Calculated properties

FeCuSr2O3S [P4/nmm], (100) surface plane, 7.7 Å thin film / r²SCAN / mean nearest-neighbour distance: 2.141 Å / geometric slab thickness excluding atomic radii: 6.567 Å / shortest interatomic distance d_min: 1.842 Å
Np [Pnma], (001) surface plane, 3.5 Å thin film / r²SCAN / mean nearest-neighbour distance: 2.366 Å / geometric slab thickness excluding atomic radii: 2.963 Å / shortest interatomic distance d_min: 2.326 Å
WC-type TaN, (11-20) surface plane, 4.4 Å thin film / r²SCAN / mean nearest-neighbour distance: 2.112 Å / geometric slab thickness excluding atomic radii: 2.792 Å / shortest interatomic distance d_min: 2.067 Å
SnNbSe4 [C2/m], two-dimensional crystal, 2 layers thick / r²SCAN+D3(BJ) (remark: doubtful: the cells may differ in a second way, such as a distortion that only some of them made, so their differences needn't come from the stated change) / mean nearest-neighbour distance: 2.596 Å
Ru2Ni3Cu2 [R-3m], (11-20) surface, 6.5 Å film / r²SCAN / mean nearest-neighbour distance: 2.410 Å / geometric slab thickness excluding atomic radii: 5.103 Å / shortest interatomic distance d_min: 2.325 Å
Ni4Pd4Pt [I4/mmm], (100) surface plane, 8.0 Å thin film / GGA-PBEsol / mean nearest-neighbour distance: 2.498 Å / geometric slab thickness excluding atomic radii: 6.699 Å / shortest interatomic distance d_min: 2.433 Å
Y2Al3Si2 [C2/m], (100) surface, 19.8 Å film / r²SCAN / mean nearest-neighbour distance: 2.649 Å / geometric slab thickness excluding atomic radii: 18.37 Å / shortest interatomic distance d_min: 2.365 Å
Ca3Zn4 [Immm], (010) surface, 4.4 Å film / r²SCAN / mean nearest-neighbour distance: 2.735 Å / geometric slab thickness excluding atomic radii: 2.491 Å / shortest interatomic distance d_min: 2.473 Å
Ga2Ni2Ca, film with its surfaces parallel to the (100) planes, around 8 angstroms thick, outermost calcium swapped out for europium / GGA-PBEsol / mean nearest-neighbour distance: 2.444 Å / thickness t measured between outermost atomic centres: 6.397 Å / nearest-neighbour distance from a substitution site to the rest of the slab: 2.953 Å
CeCoC2 [Cc], (010) surface, 7.8 Å film / r²SCAN / mean nearest-neighbour distance: 1.795 Å / geometric slab thickness excluding atomic radii: 6.439 Å / shortest interatomic distance d_min: 1.351 Å
Nb6Ta2Ti [C2/m], (001) surface plane, 5.0 Å thin film / r²SCAN / mean nearest-neighbour distance: 2.589 Å / geometric slab thickness excluding atomic radii: 3.881 Å / shortest interatomic distance d_min: 2.536 Å
Hf5TaC6, (010) film, about 15 Å thick ({110} on the underlying cubic axes), with Ge for the outermost C / GGA-PBEsol / mean nearest-neighbour distance: 2.257 Å / thickness t measured between outermost atomic centres: 14.98 Å / nearest-neighbour distance from a substitution site to the rest of the slab: 2.564 Å